Simulation summary

compound	space group	method	total energy per atom referenced to the wurtzite (B4) structure [meV atom⁻¹]
ZnO	P42/mnm	MACE-MPA-0+D3(BJ) (machine-learned potential)	40.34